Within HSE, an O vacancy with added 2 F near the interface of amorphous SiO2 on amorphous InGaZnO4 (0.7 Å into the amorphous InGaZnO4 from interface 2) (remark: one site in one model; a lower structure may be missing; its depth differs with its charge; not checked against measurements) is found to have a BE (positive if bound) vs. 2 separate interstitial F 3.8 Å into a-SiO2, E_F set at the a-InGaZnO4 VBM of 3.68 eV.